{"compound": "BaHfS3", "space_group": "R-3", "method": "r²SCAN+rVV10", "E_form [eV/atom]": -2.08}